Calculated properties

Within LDA, C4H6Cl10Si4 [P-1] is found to have a hole mass (harmonic mean over directions) of 2.135 m_e. monoclinic Cu2HgGeSeS2Te [Cm, no. 8] was studied in r2SCAN, where its shear modulus (Hill average) equals 24.16 GPa, its Young's modulus (Hill average) equals 64.32 GPa, its Poisson's ratio (Hill average) equals 0.331, its longitudinal speed of sound in a polycrystal equals 3.958 km/s and its transverse speed of sound in a polycrystal equals 1.989 km/s. tetragonal ordered Cs0.5Rb0.5F2 [P4/mmm, no. 123] was studied in r2SCAN, where its energy relative to the Cmmm order equals -0.571 meV/atom. Within r²SCAN+SOC, cubic ordered Ba0.5Ca0.5Ta0.5Nb0.5O3 [F-43m, no. 216] (under uniaxial strain of +2% in the [001] direction) is found to have a volume of 13 Å³/atom. tetragonal NbWFe2Co8 intermetallic [P-4m2, no. 115] was studied in PBEsol, where its lattice constant a equals 4.588 Å, its lattice constant c equals 12.99 Å, its density equals 10.45 g/cm³, its mean distance to the nearest neighbour equals 2.402 Å, its shortest distance from Co to its first shell of neighbours equals 2.258 Å and its longest distance from Co to its first shell of neighbours equals 2.329 Å. KHg4Bi3 [P4/mmm] (-3% biaxial strain in the (001) plane) was studied in r2SCAN, where its strain normal to the (001) plane equals 5.523 %. Within PET-OMat-S (machine-learned potential), tetragonal ordered Sc4RuZn0.5Cd0.5 [I4/mmm, no. 139] (remark: without LO-TO splitting) is found to have a highest zone-center phonon of 273 cm-1. Within r²SCAN+rVV10, trigonal Sn2ZrS4Te2 [P-3m1, no. 164] (at p = 2 GPa) is found to have a change in volume of -5.664 %. Within LDA, cubic Al2Si2O7 [Fd-3m, no. 227] is found to have a volume of 8 Å³/atom. tetragonal ordered NiWSi1.5Ge0.5 [P4mm, no. 99] was studied in N12-SX, where its density of states within about 0.2 eV of the Fermi level equals 0.488 states/eV per atom. Within LDA, rhombohedral Sc2Ru3Co intermetallic [R-3m, no. 166] is found to have a magnetic moment of 0.0 μB/atom. hexagonal tungsten niobium selenide (W3NbSe8) [P-6m2, no. 187] was studied in r²SCAN+D3(BJ), where its density of states within about 0.4 eV of the Fermi level equals 0.225 states/eV per atom. orthorhombic calcium rhodium selenide (CaRhSe3) [Cmcm, no. 63] (biaxially strained by +2% in the (001) plane) was studied in WC, where its density of states within about 0.2 eV of the Fermi level equals 0.603 states/eV per atom. trigonal ScGe2SbTe5 [P3m1, no. 156] (at p = 1 GPa) was studied in HSE06, where its calculated band gap equals 0.6 eV. hexagonal W3Co2Al3 intermetallic [P-62m, no. 189] was studied in HISS, where its calculated band gap equals 0.0 eV. monoclinic nickel germanide (NiGe) [C2/m, no. 12] (+1.5% biaxial (001) strain at constant perpendicular cell length) was studied in HSE06, where its density of states within about 0.2 eV of the Fermi level equals 0.249 states/eV per atom, its energy relative to the unstrained cell equals 6.340 meV/atom and its mean in-plane stress, positive in tension equals 4.987 GPa. Within MACE-MPA-0 (machine-learned potential), tetragonal Sc2FeTl4Sn2 intermetallic [I4/mmm, no. 139] is found to have a formation energy of 0.0 eV/atom. Sr2OTe [P4/nmm] (at 8 GPa) was studied in MS2, where its median energy of the optical transitions equals 6.196 eV. NdRh6Ge4 [P-6m2] (at 8 GPa) was studied in PBEsol, where its density of states within about 0.4 eV of the Fermi level equals 0.396 states/eV per atom. Within MVS, tetragonal Ni2AgPb intermetallic [I4/mmm, no. 139] is found to have a density of states within about 0.4 eV of the Fermi level of 0.574 states/eV per atom. rhombohedral strontium titanium hydride (SrTiH4) [R-3m, no. 166] (at p = 2 GPa) was studied in HSE06, where its lowest optical phonon at the zone centre (negative if imaginary) equals 132.7 cm⁻¹. rhombohedral Co2Pt3 intermetallic [R-3m, no. 166] (cell parameters taken from Ir2Pt3) was studied in PBEsol+DMFT, where its largest lasting moment of a d shell in the paramagnet equals 1.524 μB, its largest instantaneous moment of a d shell equals 1.903 μB and its mass enhancement of the quasiparticles equals 3.127. triclinic C11H12FIN4O3 [P1, no. 1] was studied in HSE06+D3(BJ), where its electron effective mass equals 1.76 m_e. Within HSE06, tetragonal barium cobalt copper nitride (Ba2CoCuN) [P4/mmm, no. 123] is found to have a density of states within about 0.2 eV of the Fermi level of 0.411 states/eV per atom, a shear modulus (Hill average) of 30.02 GPa, a Young's modulus (Hill average) of 77.14 GPa, an elastic constant C11 of 103.3 GPa, an elastic constant C12 of 24.32 GPa and an elastic constant C13 of 18.01 GPa. Within PET-OMat-S (machine-learned potential), monoclinic ordered In0.4Ga0.6P [Cm, no. 8] is found to have a formation energy of -0.3 eV/atom. RuS2 [P63/mmc] was studied in LDA (remark: doubtful: it includes the strain energy of another functional's geometry), where its energy relative to the pyrite structure equals 548.7 meV/atom. Within vdW-DF3-opt2, tetragonal VZnGa2 intermetallic [I-4m2, no. 119] is found to have a calculated band gap of 0.0 eV. Within LAK, Ti3S5Te [P31m] (remark: doubtful: it includes the strain energy of another functional's geometry) is found to have a formation energy of -1.4 eV/atom. orthorhombic copper molybdenum oxide (CuMoO4) [Cmcm, no. 63] (under uniaxial strain of +2.4% in the [100] direction) was studied in evGW0@r²SCAN, where its calculated band gap equals 4.0 eV. monoclinic AgAlSe2O8 [C2/m, no. 12] was studied in SevenNet-0+D3(BJ) (machine-learned potential), where its formation energy equals -1.1 eV/atom. cubic NiAl2 intermetallic [Fm-3m, no. 225] was studied in PBEsol, where its elastic constant C44 equals 53.39 GPa, its Poisson's ratio (Hill average) equals 0.302, its longitudinal speed of sound in a polycrystal equals 6.823 km/s, its transverse speed of sound in a polycrystal equals 3.633 km/s and its elastic Debye temperature equals 490.7 K. orthorhombic TaCd intermetallic [Cmme, no. 67] was studied in PBEsol, where its density of states within about 0.2 eV of the Fermi level equals 0.505 states/eV per atom and its mean Fermi velocity equals 5.011 10⁵ m/s.